Crystal; System; Functional; Remark; (0/-) acceptor level above the valence band [eV]; (0/-) acceptor level below the conduction band [eV]
cubic diamond (C); Ir_C defect, M_tot = 1 μ_B at q = 0, M_tot = 0 μ_B at q = -1; r2SCAN; this method missed its lab check; 3.86; 0.50